DFT results

- Co4 Mo4 Rh3 Ru5 (Fmm2, No. 42): HSE calculated energy band gap 0.00 eV
- As2 Be2 Sb2 Si1 Sn1 (P1, No. 1): GGA-PBEsol (remark: doubtful: the gap is so narrow that the bands may be crossed or inverted) calculated energy band gap 0.09 eV
- (110) Au1 C2 Na1 surface (P4/mmm, No. 123), d_slab = 5.3 Å: r²SCAN calculated energy band gap 2.23 eV
- Mg2 Pt3 Si1 (R3̄m, No. 166): rev-vdW-DF2 calculated energy band gap 0.00 eV